DFT results

trigonal MnFe₂Ni₉ [P-3m1], +4.5% biaxial strain in the (0001) plane | PET-OMat-S (machine-learned potential) | E_strain: 48.48 meV atom⁻¹ | mean in-plane normal stress in the tension-positive convention: 14.06 GPa
SnGeS3Se [P1], +3% biaxial strain in the (001) plane, other dimensions held | SevenNet-l3i5 (machine-learned potential) | E_strain: 3.838 meV atom⁻¹ | mean in-plane normal stress in the tension-positive convention: 0.663 GPa
trigonal ordered HgS₀.₅Te₀.₅ [P3m1], -0.5% biaxial strain in the (0001) plane | DFT-PBEsol | E_strain: 0.361 meV atom⁻¹ | mean in-plane normal stress in the tension-positive convention: -0.389 GPa
orthorhombic AgCuHgI₄ [P222], -1% biaxial strain in the (001) plane | PET-MAD-S 1.6 (machine-learned potential) | E_strain: 0.507 meV atom⁻¹ | mean in-plane normal stress in the tension-positive convention: -0.206 GPa